Calculations on Al4As4BSb (No. 8) with PBE (remark: doubtful: it includes the strain energy of another functional's geometry) yield a heat of formation of -0.22 eV per atom.